| Compound | Space group | Method | Average volume per atom [Å³/atom] |
|---|---|---|---|
| LuHf2Ir3Sn3 | Imm2 | r2SCAN meta-GGA | 21.7 |
| Co3Ge | Fm-3m | r2SCAN meta-GGA | 11.3 |